DFT results

formula & space group & method & computed band gap [eV] \\
\hline
CoNi & P6$_3$/mmc & DFT-PBE & 0.0 \\